When tetragonal WSe<sub>3</sub> (P4/ncc, tetragonal) (-2% biaxial strain in the (001) plane) is calculated with DFT-HSE06, the computed minimum direct band gap is 0.694 eV.

When orthorhombic W<sub>3</sub>MoO<sub>12</sub> (Pmm2, orthorhombic) (-1.6% biaxial strain in the (001) plane) is calculated with DFT-r2SCAN, the computed minimum direct band gap is 0.671 eV.